DFT results

GaAs(110) slab, initially bare, with H surface coverage of 4.4 atoms per square nanometre, surface unit cell of 1.35 nm²; HSE06//r²SCAN+rVV10 (remark: r2SCAN+rVV10 missed its lab check on level shifts); shift of the vacuum level from the unmodified surface, relative to the potential deep in the slab -0.13 eV
GaN(10-10), with one NH2 on each top Ga and one H on each top N, after adsorbing 6.1 HCl per nm², 0.99 nm² cell; HSE06//r²SCAN+rVV10; shift of the vacuum level from the unmodified surface, relative to the potential deep in the slab 1.20 eV
(0001) face of β-Si3N4 (6.0 OH + 6.0 NH per nm²) after adsorption of 2.7 HCl per nm², surface unit cell of 1.50 nm²; HSE06//r²SCAN+rVV10 (remark: a rebuilt layer, which a real surface needn't reach; the starting surface has a lower form); shift of the vacuum level from the unmodified surface, relative to the potential deep in the slab -0.90 eV
hydroxylated monoclinic ZrO2(001) surface bearing 7.5 bridging OH/nm², after 5.6 OH/nm² were substituted by F, surface unit cell of 1.07 nm²; rev-vdW-DF2//r²SCAN+rVV10; shift of the vacuum level from the unmodified surface, relative to the potential deep in the slab 0.83 eV
germanium (100)-(2×1) with a single hydrogen on each dimer atom, after adsorbing 0.8 HF per square nanometre, surface unit cell of 1.28 nm²; rev-vdW-DF2//r²SCAN+rVV10 (remark: a rebuilt layer, which a real surface needn't reach; r2SCAN+rVV10 missed its lab check on level shifts); shift of the vacuum level from the unmodified surface, relative to the potential deep in the slab 0.27 eV
initially bare α-quartz SiO2(0001), closed by siloxane bridges, after replacing 7.0 O per nm² by S, surface unit cell of 1.44 nm²; rev-vdW-DF2//r²SCAN+rVV10; shift of the vacuum level from the unmodified surface, relative to the potential deep in the slab -0.04 eV
AlN(0001) with 75% of the surface Al atoms terminated by NH2 and 25% by NH3, after adsorption of 6.0 HCl/nm², surface unit cell of 1.00 nm²; RPBE//r²SCAN+rVV10 (remark: the polar slab has an unscreened field); shift of the vacuum level from the unmodified surface, relative to the potential deep in the slab 1.49 eV
silicon (111) surface, fully fluorine-terminated with one F per top Si atom, after adsorbing 10.4 F per nm², surface unit cell of 1.15 nm²; r²SCAN+rVV10 (remark: a rebuilt layer, which a real surface needn't reach; this method missed its lab check on level shifts); shift of the vacuum level from the unmodified surface, relative to the potential deep in the slab -0.33 eV
fluorinated anatase TiO2(101), with 5.2 terminal F and 5.2 bridging F per nm², after adsorbing 3.4 HF per nm², surface unit cell of 1.16 nm²; rev-vdW-DF2//r²SCAN+rVV10 (remark: a rebuilt layer, which a real surface needn't reach); shift of the vacuum level from the unmodified surface, relative to the potential deep in the slab -0.17 eV
initially clean rutile GeO2(110) with 2.8 adsorbed HCl molecules per nm², surface unit cell of 1.07 nm²; r²SCAN+rVV10 (remark: sensitive to the slab's thickness); shift of the vacuum level from the unmodified surface, relative to the potential deep in the slab -0.25 eV